Simulation summary

When a neutral vacancy on the silicon sublattice (V_Si) (site 5 of 5) in CSi9 in I-4m2, No. 119 (50-atom cell) is calculated with GGA-PBE, the avg. 1NN radial relaxation around the defect (+ outward, − inward) is -0.384 Å and the max. displacement of host atoms is 0.490 Å.